Calculated properties

r²SCAN run on amorphous-phase InGaZnO₄, O atom (bonded to 1 In and 3 Zn; 3.86 Å from the defect) at an O vacancy holding one H (charge -1; as H on metal; the missing O was bonded to 1 Ga and 2 Zn; nearest metals Ga at 1.7 Å, Zn at 1.9 Å, Zn at 2.1 Å, Ga at 3.2 Å and Ga at 3.6 Å) (remark: such values missed their lab check; a learned potential made the glass; it may ionize in a larger cell; metals trap two of the electrons, and in HSE06 such forms are almost never as stable as charge +1) finished: ¹⁷O QCC (C_Q) = -2.49 MHz, quadrupolar asymmetry parameter ηQ = 0.76